Calculated properties

Compound, Space group, Theory, Calculated largest energy gap near the Fermi level [eV], Calculated gap between the highest occupied and lowest unoccupied levels [eV]
orthorhombic InOBr (indium oxybromide), "Pmmn, orthorhombic", PBE0@PBE, 3.941, 3.941
trigonal CdZrP2, "P3m1, trigonal", hybrid DFT (HSE06), 0.386, 0.386